Simulation summary

CdHgBeTe3 (P3m1), (11-20) surface, 6.7 Å film by PBE → surface energy 0.13 J/m²